First-principles data

Formula & Theory & Remark & Standard deviation over sites of the effective correlation energy U [eV] \\
\hline
N on O's site in amorphous In-Ga oxide (In:Ga = 1:5) & HSE06 (relaxed in HSE06) & a learned potential made the glass; not checked against measurements, and a related check on crystals missed & 0.53 \\